First-principles data

r2SCAN+rVV10 run on clean NiAl(110) slab, surface Al atom (bonded to 6 Ni and 4 Al, and to F of the adsorbate; 0.1 Å above the adsorbate-free surface's top heavy atom) beside intact adsorbed TiF4, adsorbed at an areal density of 1.08/nm² finished: shortest bond length Al-Ni = 2.46 Å, longest bond length Al-Ni = 2.64 Å, shortest bond length Al-Al = 2.86 Å, longest bond length Al-Al = 3.01 Å, bond length Al-F (to the adsorbate) = 1.90 Å